{"formula": "CuAl2-type AgIn₂", "case": "-1% biaxial strain parallel to (001)", "xc": "PET-MAD-S 1.6 (machine-learned potential)", "remark": "without LO-TO splitting", "maximum zone-center phonon frequency (no LO-TO splitting) [cm-1]": 163}
{"formula": "CaAuAs", "sg": "P-6m2", "xc": "PBEsol", "remark": "without LO-TO splitting", "maximum zone-center phonon frequency (no LO-TO splitting) [cm-1]": 193}
{"formula": "ThTeF₂", "sg": "Pmmn, no. 59", "xc": "PBEsol", "remark": "without LO-TO splitting", "maximum zone-center phonon frequency (no LO-TO splitting) [cm-1]": 384}
{"formula": "ordered SnS₀.₅Se₁.₅", "sg": "P3̄m1, no. 164", "xc": "r2SCAN+rVV10", "remark": "without LO-TO splitting", "maximum zone-center phonon frequency (no LO-TO splitting) [cm-1]": 299}
{"formula": "B₂PAs", "sg": "P4̄m2, no. 115", "case": "-1.5% biaxial strain parallel to (100)", "xc": "GFN1-xTB (tight binding)", "remark": "without LO-TO splitting", "maximum zone-center phonon frequency (no LO-TO splitting) [cm-1]": 771}
{"formula": "LaLu₂Zn", "sg": "P4mm, no. 99", "xc": "PBEsol", "remark": "without LO-TO splitting", "maximum zone-center phonon frequency (no LO-TO splitting) [cm-1]": 136}
{"formula": "Ba2CaZn3O3S3", "sg": "R3", "case": "-4.5% biaxial strain in the (0001) plane", "xc": "r2SCAN", "remark": "without LO-TO splitting", "maximum zone-center phonon frequency (no LO-TO splitting) [cm-1]": 559}
{"formula": "MgZn3S2Se2", "sg": "R3m", "case": "+0.5% uniaxial strain along [0001]", "xc": "PBEsol", "remark": "without LO-TO splitting", "maximum zone-center phonon frequency (no LO-TO splitting) [cm-1]": 373}
{"formula": "ordered Hg₀.₄Zn₀.₆S", "sg": "R3m, no. 160", "case": "+2% strain applied along the [112̄0] axis", "xc": "HSE06", "remark": "without LO-TO splitting", "maximum zone-center phonon frequency (no LO-TO splitting) [cm-1]": 332}
{"formula": "ordered In₀.₅Ga₀.₅SeI", "sg": "Cm, no. 8", "case": "+1.5% biaxial strain parallel to (010)", "xc": "rVV10", "remark": "without LO-TO splitting", "maximum zone-center phonon frequency (no LO-TO splitting) [cm-1]": 239}
{"formula": "AgBiOSe", "sg": "P4/nmm, no. 129", "case": "-1.5% biaxial strain parallel to (110)", "xc": "HSE06", "remark": "without LO-TO splitting", "maximum zone-center phonon frequency (no LO-TO splitting) [cm-1]": 425}
{"formula": "ordered ZnGePSb₀.₅As₀.₅", "sg": "P1, no. 1", "xc": "PBEsol", "remark": "without LO-TO splitting", "maximum zone-center phonon frequency (no LO-TO splitting) [cm-1]": 360}
{"formula": "CaVO₂H", "sg": "P4/mmm, no. 123", "xc": "SevenNet-l3i5 (machine-learned potential)", "remark": "not the ground state; doubtful: it relaxed to a cell whose proportions differ from the given one's by over 8%; without LO-TO splitting", "maximum zone-center phonon frequency (no LO-TO splitting) [cm-1]": 1994}
{"formula": "rutile SnO₂", "sg": "P4₂/mnm, no. 136", "case": "+1.6% strain along [110], no Poisson relaxation", "xc": "HSE06", "remark": "without LO-TO splitting", "maximum zone-center phonon frequency (no LO-TO splitting) [cm-1]": 759, "observed": "unstrained SnO2 (rutile, P42/mnm): highest zone-centre phonon 776 cm⁻¹ (B2g Raman)"}
{"formula": "Au₂In₂BiSb", "sg": "P4̄m2, no. 115", "case": "+1% biaxial strain parallel to (001)", "xc": "r2SCAN", "remark": "without LO-TO splitting", "maximum zone-center phonon frequency (no LO-TO splitting) [cm-1]": 128}
{"formula": "Ti₃Pb", "sg": "P6₃/mmc, no. 194", "xc": "optB88-vdW", "remark": "without LO-TO splitting", "maximum zone-center phonon frequency (no LO-TO splitting) [cm-1]": 244}
{"formula": "CaTiNiAs₂", "sg": "I4̄m2, no. 119", "xc": "PET-OMat-S (machine-learned potential)", "remark": "without LO-TO splitting", "maximum zone-center phonon frequency (no LO-TO splitting) [cm-1]": 307}
{"formula": "HgMgSe2", "sg": "Pmc21", "case": "+3.6% biaxial strain in the (001) plane", "xc": "HSE06", "remark": "without LO-TO splitting", "maximum zone-center phonon frequency (no LO-TO splitting) [cm-1]": 260}
{"formula": "BaMg₂Cu₂", "sg": "I4/mmm, no. 139", "xc": "HSE06", "remark": "without LO-TO splitting", "maximum zone-center phonon frequency (no LO-TO splitting) [cm-1]": 222}
{"formula": "Pd₉Mg₂Cd", "sg": "P3̄m1, no. 164", "xc": "PBEsol", "remark": "without LO-TO splitting", "maximum zone-center phonon frequency (no LO-TO splitting) [cm-1]": 264}
{"formula": "Cd2Hg3S3Se2", "sg": "Imm2", "case": "-2.4% biaxial strain in the (001) plane", "xc": "r2SCAN", "remark": "without LO-TO splitting", "maximum zone-center phonon frequency (no LO-TO splitting) [cm-1]": 277}
{"formula": "Zr₂Se", "sg": "P6₃/mmc, no. 194", "case": "+0.5% biaxial strain parallel to (112̄0)", "xc": "PET-MAD-S 1.6 (machine-learned potential)", "remark": "without LO-TO splitting", "maximum zone-center phonon frequency (no LO-TO splitting) [cm-1]": 226}
{"formula": "TaRuNiCu", "sg": "Pmmm, no. 47", "case": "-2.4% biaxial strain parallel to (001)", "xc": "PBEsol", "remark": "without LO-TO splitting", "maximum zone-center phonon frequency (no LO-TO splitting) [cm-1]": 264}
{"formula": "Ca₂Pt₂Cd", "sg": "Immm, no. 71", "xc": "PET-MAD-S 1.6 (machine-learned potential)", "remark": "without LO-TO splitting", "maximum zone-center phonon frequency (no LO-TO splitting) [cm-1]": 221}
{"formula": "TiGe", "sg": "Cmcm, no. 63", "xc": "PBEsol", "remark": "without LO-TO splitting", "maximum zone-center phonon frequency (no LO-TO splitting) [cm-1]": 304}
{"formula": "ZnPb3S3Se", "sg": "R3m", "xc": "HSE06", "remark": "without LO-TO splitting", "maximum zone-center phonon frequency (no LO-TO splitting) [cm-1]": 249}
{"formula": "KRhO₂", "sg": "Fd3̄m, no. 227", "xc": "r2SCAN", "remark": "without LO-TO splitting", "maximum zone-center phonon frequency (no LO-TO splitting) [cm-1]": 562}
{"formula": "PbO", "sg": "Pnma, no. 62", "case": "-2% biaxial strain parallel to (100)", "xc": "r2SCAN+rVV10", "remark": "without LO-TO splitting", "maximum zone-center phonon frequency (no LO-TO splitting) [cm-1]": 530}
{"formula": "CdMg2SeTe2", "sg": "C222", "xc": "vdW-DF", "remark": "without LO-TO splitting", "maximum zone-center phonon frequency (no LO-TO splitting) [cm-1]": 289}
{"formula": "BaSrCa₂Sb₂O", "sg": "I4mm, no. 107", "xc": "vdW-DF3-opt2", "remark": "without LO-TO splitting", "maximum zone-center phonon frequency (no LO-TO splitting) [cm-1]": 294}
{"formula": "TaMoRuPt", "sg": "Ama2, no. 40", "xc": "SevenNet-0 (machine-learned potential)", "remark": "without LO-TO splitting", "maximum zone-center phonon frequency (no LO-TO splitting) [cm-1]": 279}
{"formula": "Hf2TiGeO8", "sg": "C222", "case": "on the lattice of Hf2SnGeO8", "xc": "r2SCAN", "remark": "without LO-TO splitting", "maximum zone-center phonon frequency (no LO-TO splitting) [cm-1]": 810}